According to r2SCAN+U, Na2NiO2 in Cmc21 has a mean electron effective mass of 2.30 m_e.